First-principles data

Task: estimate the r2SCAN + one-dimensional multiphonon theory with HSE06 coupling result for oxygen-site carbon (CO) in hexagonal lanthanum oxide (space group P-3m1) (total spin moment of 1 μB in the -1 charge state and 0 μB in the -2 charge state) (remark: other routes probably dominate; depends on where the coupling is taken; such values missed their lab check badly, and real capture can be far faster).
Answer: direct multiphonon capture cross-section at 300 K (electron capture at charge -1) 2.9e-21 cm²

Q: What does RPBE ΔSCF on r2SCAN+rVV10 geometries give for a C atom (bonded to O and Co, and to Cu of the surface; one of 4 alike) of intact adsorbed Co2(CO)8 on clean Cu(111) (surface coverage 1.14 nm⁻²) (remark: its lab check passed, but had no case like this; at best metastable, as a reacted form is lower)?
A: The core-level C 1s binding energy (from the Fermi level, calibrated to one measured line) is 285.72 eV.

Task: estimate the PBE0-D3(BJ)/SMD//B3LYP-D4 result for the aqueous cleavage of the Zr-O bond of Zr(OH)3-OZr(OH)3 (a cluster model of ZrO2) by OH⁻ (6 further explicit waters, etchant at 1 mol/L, hydrolysis) (remark: this method missed its lab check; the metal has fewer neighbors than in many solids, so may react far more easily than its film; the metal may hold too few waters; ωB97M-V's barriers on metals are below measured ones; forms with a further bridge, which can be much lower, were left out).
Answer: Gibbs energy barrier at 25 °C (largest rise from the reactants or any minimum reached first) 37.3 kJ/mol and log10 of the Eyring rate per bond in s⁻¹ (25 °C, 1 mol/L of etchant) 6.3

Task: estimate the r2SCAN+rVV10 result for polar orthorhombic (Pca21) ZrO2 with Be on 3.12% of the cation sites and compensating vacancies on 1.56% of the O sites (clamped to the polar phase's (001) plane at 0% biaxial strain, in its own lowest orientation, one quasi-random Zr31BeO63 cell).
Answer: mean Bader charge of Be 1.76 e, mean Bader charge of Zr 2.69 e and mean Bader charge of O -1.35 e

Q: What does LAK on r2SCAN geometries give for SrTiO3 in the cubic Pm-3m structure with 2.08% of the O atoms replaced by F (1.0×10²¹ cm⁻³) (periodically doped with neutral impurities, r2SCAN cell parameters from before doping, excluding SOC) (remark: not checked against measurements; forms that distort the whole host were lower)?
A: The Fermi level above the conduction band edge is 0.146 eV.

Task: estimate the DD-PBE0 on HSE06 geometries result for Te on O's site in monoclinic ZrO2 (space group P21/c) (charge -1, spin 1/2, on the O site with 3 Zr at a mean 2.09 Å, about C1 symmetry, nucleus: Zr with 6 O at 2.11 to 2.26 Å and 1 Te at 2.60 Å, with the most spin) (remark: not checked against measurements).
Answer: quadrupole coupling eQVzz/h of ⁹¹Zr -43.6 MHz

Q: What does DFT (r2SCAN) give for Cl at the Σ11 (113)[1-10] symmetric tilt grain boundary in bcc W (substituting for W 1.6 Å from the boundary plane, one solute atom per 1.00 nm²) (remark: this method missed its lab check; the solute relaxes over 1 Å off that site)?
A: The segregation energy from a substitutional site in bulk W (negative if bound) is -2.60 eV.

Q: What does RPBE on rescaled r2SCAN geometries give for interstitial sulfur (S_i) in titanium monosilicide (TiSi) (space group Pnma) (S2 partial pressure of 1 bar, provided no compound precipitates) (remark: not checked against measurements)?
A: The log10 of the solubility in S atoms per host atom (100 °C) is -38.8, the log10 of the solubility in S atoms per host atom (400 °C) is -23.9 and the log10 of the solubility in S atoms per host atom (800 °C) is -17.0.

Q: What does HSE06 on r2SCAN geometries give for an O atom (bonded to 1 In and 2 Ga; 3.56 Å from the defect) at an O vacancy holding one H (charge +1; as H on metal; the missing O was bonded to 1 In, 1 Ga and 1 Zn; nearest metals Zn at 2.0 Å, Ga at 2.0 Å, In at 2.9 Å, Ga at 3.1 Å and Ga at 3.2 Å) in amorphous In-Ga-Zn oxide (In:Ga:Zn = 1:2:1) (remark: such values missed their lab check; a learned potential made the glass)?
A: The quadrupole coupling C_Q of ¹⁷O is 5.01 MHz.

Q: What does r2SCAN+rVV10 give for Cd single atom + V_Se(top) + V_Se(bottom), nearest pair, in free-standing 1T-HfSe2 monolayer (remark: not checked against measurements; the empty opening is metastable)?
A: The barrier to pass through the sheet from where it lands is 1.18 eV and the barrier to pass through the sheet from its deepest site is 1.24 eV.

Q: What does r2SCAN+rVV10 on rev-vdW-DF2 geometries give for an ordered monolayer of the sulfonic acid C8H18O3S (R-SO3H → RSO3* + ½ H2, R = octyl) on clean Au(111) (4.58 molecules/nm², 1 per cell) (remark: this kind of calculation missed its lab check; such changes were mostly too negative; without the herringbone reconstruction)?
A: The change in work function on coating is -1.36 eV.

Task: estimate the RPBE ΔSCF on r2SCAN+rVV10 geometries result for an N atom (bonded to 2 C and Sn; one of 2 alike) of intact adsorbed Sn(NMe2)4 on bare (001) surface of C54-TiSi2 (surface coverage 0.64 nm⁻²) (remark: its lab check passed, but had no case like this; the thin slab distorts; the surface is metastable, as it has a lower form; partly dissociated, with a bond stretched by over 18%; at best metastable, as a reacted form is lower).
Answer: core-level N 1s binding energy (from the Fermi level, calibrated to one measured line) 397.80 eV